Computed values

Cs2W6Br3Cl11 [P31c, no. 159]
functional: DFT-r2SCAN
magnetic moment: 0.00 Bohr magnetons per atom

SnMo2O8 [C2/m]
functional: DFT-HSE06
calculated smallest direct band-gap energy Eg,dir: 4.09 eV